Calculated properties

r²SCAN gives an As1 In3 S1 Se2(100) slab (Pmn21, #31) (4.1 Å thick) an electron affinity of 3.66 eV.